{"formula": "Tl(0001) on Ta-terminated Ta2AlC(0001)", "xc": "r2SCAN+rVV10", "interface separation energy [J/m2]": 2.30, "metal–substrate work of adhesion Wa (not exceeding 2σ_metal) [J/m2]": 0.94, "wetting angle [°]": 0, "metal–substrate distance [angstrom]": 2.56}
{"formula": "Ni(001) on CaCO3(10−14)", "xc": "r2SCAN+rVV10 with HSE06 band edges", "n-type barrier height [eV]": 3.46}